crystal	symmetry	system	functional	remark	result	lab value
carbon	-	isolated sheet, uniaxially strained in-plane by +2%, normal to a shortest lattice vector	DFT-PBEsol	-	thickness between the outermost atoms 0.000 Å	-
K2PbSnICl5	Pmmm	-	DFT-PBE	-	CBM effective mass 0.26 m0	-
PtS	P42/mmc	-2% biaxial strain in the (001) plane	DFT-PBEsol	-	strain-induced change in total energy 7.421 meV/atom; avg. in-plane stress (+ = tension) -3.209 GPa	-
Pd2PbO3	Cmmm, No. 65	-	DFT (LDA)	-	near-Fermi-level density of states (DOS, window half-width ≈ 0.2 eV) 0.616 states/eV per atom	-
BiCrSrPbSe6	F-43m, No. 216	-	SevenNet-l3i5 (machine-learned potential)	without LO-TO splitting	highest-frequency Γ mode without LO–TO splitting 225 cm^-1	-
rutile hafnium oxide	-	-	RPBE	doubtful: it includes the strain energy of another functional's geometry	enthalpy of formation -3.23 eV per atom	HfO2 (phase not stated): formation enthalpy = -1113.7 kJ/mol
SnGe	P6_3mc, No. 186	-	DFT-PBE	-	enthalpy of formation 0.04 eV per atom	-
CsSrCl3	Cm	-	optB88-vdW	doubtful	hole eff. mass (directional harmonic avg.) 2.122 m0	-